Calculations on a (11-20)-oriented MgLaCuP2 surface (No. 156) (film 6.2 angstroms in thickness) with DFT-HSE06 yield a VBM depth below vacuum of 4.26 eV.
Calculations on a (110)-oriented Tl4InBr5 surface (No. 87) (film 7.3 angstroms in thickness) with vdW-DF2 yield a VBM depth below vacuum of 5.28 eV.
Calculations on a neutral Se vacancy defect (VSe) (3-fold site) in a sheet of ScSe2 (36-site supercell) with DFT-PBEsol yield a VBM depth below vacuum of 5.90 eV.
Calculations on the (0001) surface of Mg3BN3 (P63/m) (11.2 Å film) with r2SCAN+D4 yield a VBM depth below vacuum of 5.01 eV.
With DFT-r2SCAN, we obtain for a (110)-oriented Al2SiTe surface (No. 122) (film 14.7 angstroms in thickness) a VBM depth below vacuum of 5.14 eV.
With DFT (LDA), we obtain for a (001)-oriented Tl2CO3 surface (No. 12) (film 12.8 angstroms in thickness) a VBM depth below vacuum of 5.76 eV.
With r2SCAN+D3(BJ), we obtain for a 2D slab of α-MgCl2 (2-layer slab) a VBM depth below vacuum of 8.57 eV.
Calculations on a 2D slab of SrS2O6 (No. 146) (4-layer slab) with DFT-PBEsol (remark: doubtful) yield a VBM depth below vacuum of 8.11 eV.
With DFT-PBEsol, we obtain for the (010) surface of In2AlSb3 (Imm2) (20.3 Å film) a VBM depth below vacuum of 4.59 eV.
Calculations on a (11-20)-oriented Pb3CdS2Se2 surface (No. 166) (film 6.2 angstroms in thickness) with SCAN+rVV10 yield a VBM depth below vacuum of 5.06 eV.
With HSE12, we obtain for a (001)-oriented CsC2N5 surface (No. 15) (film 15.0 angstroms in thickness) a VBM depth below vacuum of 7.52 eV.
With DFT-PBEsol, we obtain for a (11-20)-oriented ordered ScAs0.5Sb0.5 surface (No. 166) (film 3.9 angstroms in thickness) a VBM depth below vacuum of 4.62 eV.
Calculations on a (001)-oriented ScGaO3 surface (No. 15) (film 5.3 angstroms in thickness) with DFT-HSE06 yield a VBM depth below vacuum of 7.32 eV.
Calculations on a 2D slab of GeAs2Te4 (No. 166) (2-layer slab) with DFT-HSE06 yield a VBM depth below vacuum of 4.87 eV.
With DFT-HSE06, we obtain for Te substituting for Br (next to 2 Lu) in a sheet of LuScS2Br2 (1 in 12) (remark: doubtful) a VBM depth below vacuum of 6.88 eV.
Calculations on a (11-20)-oriented NaInSe2 surface (No. 166) (film 4.0 angstroms in thickness) with PBE0@PBE yield a VBM depth below vacuum of 6.53 eV.
With rMS-RPBEl, we obtain for a (010) film of PbS2 (about 10 Å thick, with Sn for the outermost Pb) a VBM depth below vacuum of 4.29 eV.
Calculations on a (11-20)-oriented ordered Cd0.5Hg0.5S0.25Se0.75 surface (No. 156) (film 4.3 angstroms in thickness) with DFT-r2SCAN yield a VBM depth below vacuum of 5.95 eV.
With DFT-PBEsol, we obtain for a (11-20)-oriented ordered Mg0.5Cd0.5S surface (No. 160) (film 6.1 angstroms in thickness) a VBM depth below vacuum of 6.01 eV.
With DFT-HSE06, we obtain for the (010) surface of SnGe5 (P21/m) (8.2 Å film, hydrogen-capped) a VBM depth below vacuum of 4.72 eV.
Calculations on a (110)-oriented MnZn2N3 surface (No. 36) (film 9.4 angstroms in thickness) with DFT-r2SCAN (remark: not the ground state) yield a VBM depth below vacuum of 4.62 eV.
With DFT-HSE06, we obtain for Cl replacing Br (ClBr) in a sheet of CaOBr (1-in-8 replacement) (remark: doubtful) a VBM depth below vacuum of 8.23 eV.
With DFT-PBEsol, we obtain for a 2D slab of WMo2S6 a VBM depth below vacuum of 5.89 eV.
With DFT-HSE06, we obtain for a neutral Te vacancy (site 2 of 4) in a sheet of WMo3Se4Te4 (72-atom cell) (remark: doubtful) a VBM depth below vacuum of 5.85 eV.
With r2SCAN+D3(BJ)-ATM, we obtain for a (100)-oriented ZnO surface (No. 62) (film 14.2 angstroms in thickness) a VBM depth below vacuum of 6.06 eV. Experimentally, ZnO (P63mc) has an ionisation energy of 7.4 eV.
Calculations on a (001)-oriented low-temperature orthorhombic NaCN surface (No. 59) (film 19.4 angstroms in thickness) with DFT-HSE06 yield a VBM depth below vacuum of 8.15 eV.
Calculations on the (100) surface of CdHg2SeTe2 (Cmc21) (6.7 Å film) with DFT-PBEsol yield a VBM depth below vacuum of 5.49 eV.
With HISS+SOC, we obtain for the (100) surface of In5P3Sb2 (C2) (14.5 Å film) a VBM depth below vacuum of 4.83 eV.
With PBEsol+D3(BJ), we obtain for a (100)-oriented AgSbS2 surface (No. 62) (film 12.3 angstroms in thickness) a VBM depth below vacuum of 5.56 eV.
Calculations on a (010)-oriented ordered Mg0.5Cd0.5S0.75Se0.25 surface (No. 8) (film 8.2 angstroms in thickness) with PBEsol+D3(BJ) yield a VBM depth below vacuum of 6.10 eV.
With HSE06@PBE, we obtain for a (100)-oriented CdSeO4 surface (No. 31) (film 6.6 angstroms in thickness) a VBM depth below vacuum of 9.13 eV.
With vdW-DF2, we obtain for a (100)-oriented ordered CuIn0.5Al0.5Se2 surface (No. 121) (film 5.7 angstroms in thickness) a VBM depth below vacuum of 5.23 eV.